Formula & Symmetry & System & Method & Remark & Top optical phonon [cm-1] \\
\hline
Au$_{2}$YSi$_{2}$ & I4/mmm & - & r2SCAN meta-GGA & without LO-TO splitting & 483 \\
NaMgAgF6 & P312 & on the lattice of NaMgCuF6 & r2SCAN meta-GGA & doubtful: the cells may be in different spin or electronic states, so their differences needn't come from the stated change; without LO-TO splitting & 498 \\
AuLaSO$_{2}$ & P2$_{1}$ & (001) plane strained biaxially by -3.6% & r2SCAN meta-GGA & without LO-TO splitting & 581 \\
RbFr$_{2}$H$_{3}$ & I4/mmm & - & r2SCAN meta-GGA & without LO-TO splitting & 634 \\